Calculated properties

amorphous ternary oxide containing indium and gallium in a mole ratio of 1 to 1, O atom (bonded to 2 In and 1 Ga at 1.85 to 2.12 Å), melt-quench model no. 3, without defects | LAK on r2SCAN geometries (remark: such values missed their lab check; a learned potential made the glass) | C_Q(¹⁷O) 5.76 MHz
sapphire (aluminum oxide), V_O, charge state +2 | DFT (r2SCAN) (remark: such values missed their lab check, which had only other elements) | initial-state ΔE_B(Al 2p) w.r.t. perfect crystal (avg. of 2 atoms at r = 2.2 Å from defect center, lower-valued of 2 site types at this r) 0.98 eV | mean Al 2p BE shift vs. defect-free bulk in the initial-state approximation (2 atoms 2.2 Å from the defect centre, higher-valued of 2 groups at this distance) 1.05 eV
N,N-dimethylsilylamine adsorbed on clean Cu(111), non-dissociative adsorption, θ = 1.14 nm⁻² | r2SCAN+rVV10 | net QTAIM charge of the adsorbate -0.08 e | adsorbate-induced work-function shift, Δφ -1.06 eV
Cu₂O(100) with bridging OH at an areal density of 5.6/nm², standing in for copper's native oxide, reaction O-H* + MoCl5 → O-MoCl4* + HCl at a full inhibitor layer of (dimethylamino)trimethylsilane (bound by SiMe3(NMe2) + H* → SiC3H9* + C2H7N; 2.8 per nm²), surface cell area 1.43 nm² | HSE06-D3(BJ)//r2SCAN+rVV10 (remark: not checked against measurements; an unconfirmed saddle) | TS energy relative to separated reactants 1.43 eV | inhibitor-induced shift in transition-state energy (inhibited minus uninhibited surface, each at its best site) 3.44 eV